Simulation summary

r2SCAN+rVV10 run on hydroxylated monoclinic HfO2(-111), with 2.3 terminal OH and 2.3 bridging OH per nm², C atom (in C12H30N4W; bonded to N and 3 C; C-N 1.51 Å, C-C 1.53 to 1.54 Å) of reacted W(NtBu)2(NMe2)2 (turned into C12H31N4OW (with OH from the slab, on Hf and O)), coverage 0.57 per nm² (remark: other products may be lower) finished: vertical offset Δz from the highest non-H atom of the pre-adsorption surface = 1.9 Å
r2SCAN+rVV10 run on TMS-functionalized α-cristobalite SiO2(101) with 2.4 O-TMS and 2.4 OH per nm², C atom (in a molecule with no bond to the surface; bonded to N and 2 C; C-N 1.35 Å, C-C 1.40 to 1.41 Å) of intact adsorbed benzotriazole, coverage = 0.61/nm2 (remark: one of several forms of this termination) finished: vertical offset Δz from the highest non-H atom of the pre-adsorption surface = -0.3 Å
r2SCAN+rVV10 run on β-Ga2O3 (010) surface without adsorbates, F atom (in F4Mo; bonded to Mo, and to Ga of the surface; F-Mo 2.15 Å, F-surface Ga 1.87 Å) of reacted MoF6 (split into F4Mo (on Ga and O) and 2 × F (on Ga)), coverage = 0.73/nm2 (remark: the surface is metastable, as it has a lower form; other products may be lower) finished: vertical offset Δz from the highest non-H atom of the pre-adsorption surface = 1.8 Å
r2SCAN+rVV10 run on bare TiN(100), O atom (bonded to C and Si, and to Ti of the surface; O-C 1.41 Å, O-Si 1.83 Å, O-surface Ti 2.07 Å; one of 2 alike) of intact adsorbed Si(nPr)(OMe)3, coverage 0.56 per nm² finished: vertical offset Δz from the highest non-H atom of the pre-adsorption surface = 2.0 Å